wurtzite GaN, Si(Ga)-Sc(Ga) pair, charge +1, atom: Sc with 4 N at 2.04 to 2.12 Å, part of the defect / r2SCAN meta-GGA / net Bader charge on Sc in the ground state 1.88 e
F at the asymmetric 52.2° grain boundary (3 -4 0)/(2 -11 10) (Σ75) in CsCl-type NiAl, lowest arrangement found, 3.25 solute atoms per nm² / RPBE (remark: not checked against measurements; the solute changed the boundary's structure; counted from an added atom in the bulk, though it's lower there on a host's site; a lower structure may exist) / segregation energy from an interstitial site in bulk NiAl (negative if bound) (mean per solute atom) -3.19 eV
C in Fd-3m, Zn(C) defect, charge 0, spin 1, about C2v symmetry, nucleus: Zn with 4 C at 1.78 to 1.84 Å, part of the defect, 1.84 Å from the atom with the most spin / DD-PBE0 on HSE06 geometries / ⁶⁷Zn quadrupolar coupling constant C_Q -75.0 MHz / net unpaired spin inside the atomic Voronoi polyhedron 0.249 electrons
β-N₄Si₃, Mnᵢ defect, Δμ_i = 0 for all elements, relative to the elemental phases / r2SCAN with HSE06 band edges (remark: a lower state may be missing; not checked against measurements) / thermodynamically stable charge state at E_F = E_VBM + E_g/2 1 e
B-O₅Ta₂, Cuᵢ defect, Δμ_i = 0 for all elements, relative to the elemental phases / HSE06 hybrid DFT (remark: a lower state may be missing; not checked against measurements) / ΔH_f (E_F = E_VBM + E_g/2) 0.06 eV
monoclinic HfO₂, Cuᵢ-La(Hf) pair, total magnetization (μB): 1 for q = +1, 0 for q = 0 / r2SCAN meta-GGA (remark: this method missed its lab check) / ε(1+/0) − E_v 1.89 eV / E_c − ε(1+/0) 2.69 eV
Al₂Cu in I4/mcm, randomly placed Mo atoms on Al sites, 9% of Al sites, equivalent to 6.2 per 100 total lattice sites / LDA on PBEsol geometries / N(E_F) 0.38 states/(eV atom)
Ni3Si in Pm-3m, L12 structure, in tension along [100], other stresses relaxed / r2SCAN meta-GGA (remark: not checked against measurements; run without spin, though a magnetic state lies lower at the highest stress; approximate; only a few wavevectors were tested) / ideal strength (true stress, limited by phonon instability) 11.6 GPa / engineering strain at which the crystal first becomes unstable in tension 4.8 %
Co interstitial defect in hydrogenated amorphous silicon nitride with excess Si (SiN:H, 13 at.% H), energetically preferred site of each cell, arithmetic mean over cells / HSE06 on r2SCAN geometries (remark: not checked against measurements; the glass is a bond-switching model; this method may prefer other sites; charge or spin leaves the guest in some cells) / ε(2+/1+) − E_v 0.12 eV
sinoite (N₂OSi₂), N(O)-B(Si) pair, ground-state configuration in each charge state / HSE06 hybrid DFT (remark: the supercell may bias an open shell's anisotropy; not checked against measurements) / change in charged-state formation energy at E_F = VBM, q = +1, hydrostatic ΔV/V = -1.5% -36 meV / change in charged-state formation energy at E_F = VBM, q = +1, hydrostatic ΔV/V = +1.5% 23 meV / change in defect formation energy at -2% biaxial strain in the (001) plane for charge state +1, with the Fermi level at the VBM -79 meV / change in defect formation energy at +2% biaxial strain in the (001) plane for charge state +1, with the Fermi level at the VBM -103 meV / formation energy change ΔE_form at the VBM for defect charge +1 (uniaxial stress ∥ [100], -1% strain) -21 meV / formation energy change ΔE_form at the VBM for defect charge +1 (uniaxial stress ∥ [100], +1% strain) 3 meV
a-In-Zn-O (cation ratio In:Zn = 1:2), O atom (neighbours Zn at 1.97 Å (which has 4 O), Zn at 2.00 Å (4 O), In at 2.12 Å (6 O), Zn at 2.19 Å (5 O)), defect-free, melt-quenched sample 3, broadened by 1 eV, energy scale aligned to the experimental peak of ZnO / LAK with a full core hole on r2SCAN geometries (remark: not checked against measurements; a learned potential made the glass) / O K-edge XANES peak height (absolute cross section, peak 1 of 4) 0.88 Mb / oxygen K-edge photoabsorption cross section at peak 2 of 4 0.66 Mb / oxygen K-edge X-ray absorption cross section at peak 3 of 4 0.87 Mb / maximum cross-section of the 4th of 4 peaks in the O K-edge absorption spectrum 0.40 Mb
3C-CSi in F-43m, Mg(Si) defect, total magnetization (μB): 2 for q = 0, 1 for q = -1 / DD-r2SCAN (remark: such values missed their lab check) / photoluminescence linewidth at 0 K for recombination of a valence-band hole with the defect in charge state -1 0.35 eV